Computed values

optB88-vdW//rev-vdW-DF2 predicts that the reaction Rh(acac)(cod)* + O* → Rh(cod)* + CH3C(O)2CHC(CH3)O* on Rh(211) precovered with 7.9 O per nm² (1.78 nm² cell, acac: acetylacetonate, cod: 1,5-cyclooctadiene) (remark: the same calculation in rev-vdW-DF2 missed its lab check on clean surfaces' barriers; the surface itself rearranges; the layer rearranges into a higher form than its reference, and a lower one may exist; only an estimate, as no saddle converged) has a transition-state energy relative to the separately adsorbed reactants of 1.81 eV. RPBE//rev-vdW-DF2 predicts that *MoF₂ + *H → *MoF + *HF on Mo(321) has a transition-state energy relative to the separately adsorbed reactants of 1.86 eV.